Simulation summary

| Compound | Symmetry | Functional | Result |
|---|---|---|---|
| monoclinic SnTiZr$_{2}$O$_{8}$ | P2 | r²SCAN | refractive index for light polarized along the b axis 2.155; RI for light linearly polarised in the direction θ = 58° (from z), φ = 180° (from x) 2.242; RI for light linearly polarised in the direction θ = 32° (from z), φ = 0° (from x) 2.263 |
| hexagonal GeI$_{2}$ | P6$_{3}$mc | r2SCAN and r2SCAN+rVV10 | ordinary index of refraction n$_{o}$ (E ⊥ c) 2.874; refractive index for light polarized along the c axis 2.292 |